First-principles data

With r²SCAN, we obtain for an In atom (bonded to 5 O; 3.28 Å from the defect) at interstitial H (charge -1; as a hydroxyl; nearest metals Ga at 2.3 Å, Ga at 2.8 Å, In at 3.3 Å, In at 3.3 Å and In at 3.6 Å) in amorphous InGaZnO4 (cooled at 270 K/ps) (remark: such values missed their lab check, which had only other elements; a learned potential made the glass; metals trap two of the electrons, and in HSE06 such forms are almost never as stable as charge +1) a ¹¹⁵In C_Q of 339 MHz and a η<sub>Q</sub> of 0.26.